DFT results

Na₂FeO₄ (Cmcm) by r²SCAN+U -> rigidity modulus 20 GPa, E-modulus 52 GPa